{"compound": "HZO", "space_group": "P-1, no. 2", "system": "Rh substitutional on Zr (Rh_Zr), alloy with ordered site occupancies", "method": "DFT (r2SCAN)", "remark": "this charge state isn't settled", "net atomic charge of Rh from Bader analysis, defect charge state +4 [e]": 1.97}